- a-Ga₂O₃, Ga atom (neighbours O at 1.85, 1.87 and 1.91 Å; nearest metal Ga at 2.93 Å; 1.68 Å from the defect) with the most spin in its sphere at an O vacancy (charge +1; the missing O was bonded to 3 Ga; nearest metals Ga at 1.7 Å, Ga at 2.1 Å, Ga at 2.4 Å, Ga at 2.6 Å and Ga at 3.3 Å): HSE06 on r²SCAN geometries (remark: not checked against measurements; a learned potential made the glass; this method's Ga and In couplings were 30 to 70% too small in two measured radicals; the isotropic part lacks core polarization; this form is never the stable one in HSE06) ⁶⁹Ga isotropic hyperfine coupling constant 2944 MHz, smallest-magnitude principal value of the ⁶⁹Ga hyperfine tensor 2861 MHz, intermediate-magnitude principal value of the ⁶⁹Ga hyperfine tensor 2865 MHz, ⁶⁹Ga HFC tensor principal value of greatest magnitude 3107 MHz
- aqueous Ga(OH)₂(H₂O)-PH₂ + HF reaction (Ga–P cleavage, GaP cluster model), extra explicit waters: 6, etchant: 1 M, path: new group binds to the metal first: ωB97M-V/SMD//B3LYP-D4 (remark: this method missed its lab check; the metal has fewer neighbors than in many solids, so may react far more easily than its film; the metal may hold too few waters; ωB97M-V's barriers on metals are below measured ones) Δ‡G at 25 °C (greatest increase from the reactants or any preceding local minimum) 71.9 kJ mol⁻¹, log10 of the reaction rate per bond in 1/s from the Eyring equation at 25 °C with 1 M etchant 0.2
- β-silicon nitride (P6₃/m), vacancy-Mg pair (VN–MgSi), at the N site with 3 Si neighbors (average distance 1.73 Å), spin moment 0 μB in the -1 charge state and 1 μB in the -2 charge state: HISS + one-dimensional multiphonon theory with HSE06 coupling (remark: such values missed their lab check badly, and real capture can be far faster) electron capture cross-section σ_n at 300 K via direct multiphonon emission, defect charge q = -1 before capture 2.7e-19 cm²
- dissociative electron capture by RuH to give Ru + H⁻ in the gas phase: PBE0-D3(BJ)//ωB97X-D3(BJ) (remark: not checked against measurements; an atom's spin-orbit lowering may be too small) thermochemical reaction threshold ΔE(0 K) 1.98 eV
- graphite cut parallel to the (0001) plane, one impact of a neutral 42 eV Ar atom, incident along the normal, aimed at a point 0.1 Å from the highest C atom, on a line that passes 0.10 Å from C at the top and 1.36 Å from C at the top, slab at 0 K: r²SCAN molecular dynamics (remark: not checked against measurements; one trajectory, not a mean) residual broken-bond count in the slab 0.00
- on Ru(0001), the step Ru(cyclo-CCHCHCHCH)(a) → Ru(a) + cyclo-CCHCHCHCH(a): rev-vdW-DF2 (remark: this method puts whole depositions too far uphill) reaction energy at infinite separation of the adsorbed species 0.45 eV
- the gas-phase reaction Zr(hmds)(OMe)3 → Zr(OMe)3 + hmds, hmds: bis(trimethylsilyl)amido: CCSD(T)//PBE0-D3(BJ) (remark: not checked against measurements) bond dissociation enthalpy at 298 K 456.9 kJ mol⁻¹
- gas-phase reaction BMe2(OEt) → BMe2(OH) + C2H4: PBE0-D3(BJ) imaginary frequency of the transition state (absolute value) 1671 cm^-1, length of the C-H bond being cleaved at the first-order saddle point 1.334 angstrom, length of the O-C bond being cleaved at the first-order saddle point 2.007 angstrom, forming O-H bond length in the transition state 1.321 angstrom